scandium copper zinc phosphide ScCuZnP2 in P3m1; r2SCAN; atomic volume 16.2 A^3/atom
niobium nickel arsenide NbNi2As3 in Pmc21; r²SCAN+rVV10; atomic volume 14.9 A^3/atom
LiSiB6 in Cmce; r2SCAN; atomic volume 8.8 A^3/atom
vanadium gallium silicide VGaSi2 in C2; r2SCAN; atomic volume 14.4 A^3/atom
W5AuBi intermetallic in I4/mmm; r2SCAN; atomic volume 18.6 A^3/atom
cobalt tin arsenide Co3Sn3As4 in C2; r²SCAN+rVV10; atomic volume 17.7 A^3/atom
gallium zirconium molybdenum nitride GaZr2MoN5 in P1; r2SCAN; atomic volume 12.3 A^3/atom
MnGeS3 in P-1; r²SCAN+rVV10; atomic volume 21.0 A^3/atom
copper titanium tantalum oxide CuTiTaO5 in P21/c; r2SCAN; atomic volume 13.7 A^3/atom
chromium ruthenium oxide CrRuO5 in Imm2; r²SCAN+rVV10; atomic volume 11.0 A^3/atom
Nb2InSn intermetallic in Cm; r2SCAN; atomic volume 21.3 A^3/atom
RuIrO5 in P21/c; r²SCAN+rVV10; atomic volume 10.7 A^3/atom
YRhTiO5 in Pbam; r2SCAN; atomic volume 11.6 A^3/atom
indium tin oxide In2SnO5 in P63/mmc; r²SCAN+rVV10; atomic volume 12.8 A^3/atom
barium tantalum copper arsenide BaTaCu2As3 in C2; r2SCAN; atomic volume 24.1 A^3/atom
CdAlBiSe in P3m1; r²SCAN+D4; atomic volume 30.1 A^3/atom
BeP2S6 in I-42d; r2SCAN; atomic volume 21.0 A^3/atom
RhZrSbSe5 in C2/m; r²SCAN+rVV10; atomic volume 24.0 A^3/atom
iron scandium molybdenum oxide Fe2ScMoO6 in R3; r²SCAN+U; atomic volume 11.0 A^3/atom
barium palladium aluminum oxide BaPdAl2O5 in I212121; r2SCAN; atomic volume 14.3 A^3/atom
chromium niobium oxide Cr2NbO6 in Pbcn; r²SCAN+U; atomic volume 10.3 A^3/atom
CaMg3Nb5 intermetallic in P21/m; r2SCAN; atomic volume 21.4 A^3/atom
NiCoScF7 in P21/c; r²SCAN+U; atomic volume 12.2 A^3/atom
copper technetium oxide Cu2TcO3 in P63/mcm; r²SCAN+U; atomic volume 12.2 A^3/atom